{"formula": "boundary diffusion of Nb in hcp Ru along the (112̄1)[11̄00] symmetric tilt boundary", "xc": "DFT-PBEsol", "remark": "the same calculation in r2SCAN missed its lab check", "segregation energy relative to the most stable site in bulk Ru (negative = favourable) [eV]": -0.36}